First-principles data

| crystal | space group | case | theory | result |
|---|---|---|---|---|
| TaNb5Co7 | R3m | Sn substituting for Nb (site 5 of 5), 20% Sn | PBEsol+DMFT | largest long-lived d-shell local moment in the paramagnetic state 0.467 Bohr magnetons; maximum equal-time d-shell moment 1.764 Bohr magnetons |
| Pd2NiTe6 | C2/m | (010) surface, 6.0 Å film | DFT (r2SCAN) | E_surf 0.53 J m-2 |